crystal  system  functional  remark  result
hydroxylated bixbyite In₂O₃(111) slab carrying 3.4 bridge-bonded OH per nm²  band of the O-H stretch of OH bonded to two In (one mode per cell) at the reacting site before the step O-H* + HfCl4 → O-HfCl3* + HCl, in-plane cell area of 1.8 nm²  r²SCAN+rVV10  -  mean length of the stretching bonds 0.962 Å; Cartesian force constant between the bond's two atoms (along the bond) 50.1 eV/Å²
H-terminated Si(100)-(2×1) (one H per dimer atom)  band of the Mo-Cl stretch of Cl bonded to Mo (mixed with the motion of the slab's own bonds; one mode per cell) at the reacting site after the step Si-H* + MoCl5 → Si-MoCl4* + HCl, in-plane cell area of 1.2 nm²  r²SCAN+rVV10  the product may have lower forms  mean length of the stretching bonds 2.309 Å; Cartesian force constant between the bond's two atoms (along the bond) 9.3 eV/Å²
bare α-quartz SiO2(0001), closed by siloxane bridges  band of the symmetric Hf-N stretch of N bonded to two C and Hf (mixed with the rock of CH3 bonded to C; skeletal bend at N bonded to two C and Hf; one mode per cell) at the reacting site after the step Hf(NEtMe)4 → Hf(NEtMe)3* + NEtMe*, in-plane cell area of 1.4 nm²  r²SCAN+rVV10  the product may have lower forms  mean length of the stretching bonds 2.032 Å; Cartesian force constant between the bond's two atoms (along the bond) 18.6 eV/Å²; share of the named motion in the band 26 %
H-terminated Ge(100)-(2×1) (one H per dimer atom)  band of the symmetric C-H stretch of CH3 bonded to N (the lower in wavenumber of 2 such; 2 modes per cell) at the reacting site after the step Ge-H* + Hf(NEtMe)4 → Ge-Hf(NEtMe)3* + HNEtMe, in-plane cell area of 1.3 nm²  PBEsol  the product may have lower forms  mean length of the stretching bonds 1.117 Å